First-principles data

## bilayer of H-MoSeTe (Te-Mo-Se from the bottom) on H-MoSeTe (Se-Mo-Te from the bottom) in AbA BcB stacking, sites lettered from the bottom, anions in capitals
r²SCAN+rVV10 results
remark: not checked against measurements
electron transfer from the lower layer to the upper: 0.79 ×10¹² cm⁻²